DFT results

BAl3Sb2As2 in No. 35 by PBEsol+D3(BJ) → DOS near EF (about ±0.4 eV) 0.054 states/eV per atom
MgZn5SeTe5 in P1, Ga substituting for Zn (site 1 of 5), 1 in 10 by HSE06 (remark: doubtful: it includes the strain energy of another functional's geometry) → substitution energy 1.39 eV